DFT results

α-quartz SiO<sub>2</sub>; MACE-MPA-0 (machine-learned potential); energy per atom referenced to the Cc structure 8.58 meV/atom